First-principles data

| Compound | Symmetry | Case | Theory | Result |
|---|---|---|---|---|
| V2Eu3O7 | I4/mmm, No. 139 | - | DFT (r2SCAN) | shear modulus 91 GPa; Young's modulus 233 GPa |
| MgCa2O3 | P-3m1, No. 164 | - | DD-r2SCANH | excess of the least direct gap over the band gap by DD-r2SCANH 0.35 eV |
| ordered Sn0.4Ge0.6Te | R3m, No. 160 | - | r2SCAN+rVV10 | shear modulus 20 GPa; Young's modulus 50 GPa |
| (1 0 0)-oriented Ni16Ti6Si7 G-phase surface | - | NSP calculation | DFT (r2SCAN) | surface energy 2.66 J/m2 |
| Hf2PSe2 | R-3m | - | r2SCAN+rVV10 | energy of formation -1.50 eV/atom |
| skutterudite Sn3Co2Se3 | - | - | DFT (r2SCAN) | shear modulus 61 GPa; Young's modulus 150 GPa |
| In8Ag | I4/mmm, No. 139 | - | DFT (r2SCAN) | bulk modulus 46 GPa |
| (1 0 0)-oriented SnCdCu2Te2Se2 surface | C2, No. 5 | - | r2SCAN+rVV10 | ionization energy 4.93 eV |
| Cs2Sn2O3 | Pnma | - | DFT (r2SCAN) | theoretical least direct gap 2.93 eV |
| chalcopyrite copper aluminum sulfide | I-42d, No. 122 | - | the study of doping limits (r2SCAN, against HSE06's band edges) | n-type doping limit below the conduction-band bottom 1.48 eV; p-type doping limit above the valence-band top -0.28 eV; lower doping limit -0.28 eV |
| Al2Ba3N4 | Pnna, No. 52 | - | r2SCAN+rVV10 | net moment 0.00 μB/atom |
| YMoN2 | P-1 | - | DFT (r2SCAN) | net moment 0.00 μB/atom |
| (2 2 1)-oriented CsCl-type PdMg surface | Pm-3m, No. 221 | - | DFT (r2SCAN) | work function 3.96 eV |
| Pt5Pd5V2 | C2/m, No. 12 | - | r2SCAN+rVV10 | energy of formation -0.34 eV/atom |
| TiPrNaO4 | P4/nmm, No. 129 | - | DFT (r2SCAN) | energy of formation -3.22 eV/atom |
| Bi3AsTe6 | R3m | - | rev-vdW-DF2 | density 7.37 g/cm³; energy above competing phases 14 meV/atom |